DFT results

Q: What does SG4 give for NaZn2AlSe4 (space group No. 121) (remark: without LO-TO splitting)?
A: The highest zone-center phonon frequency is 358 cm-1.

Task: estimate the LDA result for RbKCdTe (space group No. 216) (remark: without LO-TO splitting).
Answer: highest zone-center phonon frequency 110 cm-1